Q: What does RPBE ΔSCF on r²SCAN+rVV10 geometries give for a surface Ru atom (bonded to 6 Al and 4 Ru, and to Sn of the adsorbate; level with the adsorbate-free surface's top heavy atom) beside reacted SnCl4 (split into Cl2Sn (on Ru) and 2 × Cl (on Al and Ru)) on clean (110)-oriented RuAl surface (1.00 nm⁻² coverage) (remark: its lab check passed, but had no case like this; other products may be lower)?
A: The Ru 3d5/2 core-level shift with respect to the substrate line is 0.13 eV.